DFT results

r2SCAN+rVV10 predicts that the ligand transfer Cl* + Hacac → acac* + HCl, which hands acac to a top Pd atom (originally bonded to 4 Cl) on α-PdCl2(110) (1.55 nm² cell) (remark: the product has a lower form) has an equilibrium length of the newly formed O-Pd bond in the optimized product structure of 2.08 Å.